DFT results

GaAs, complex of a gallium-site vacancy and gallium-site silicon, charge -1, spin 1/2, about C1 symmetry, nucleus: As with 3 Ga at 2.45 Å, with the most spin
functional: r2SCAN on HSE06 geometries
remark: the isotropic part lacks core polarization; in a test radical the isotropic part was over 25% off the all-electron value
isotropic part of the ⁷⁵As hyperfine interaction: 378 MHz
b(⁷⁵As) (anisotropic hf term, A∥ = a + 2b): 131 MHz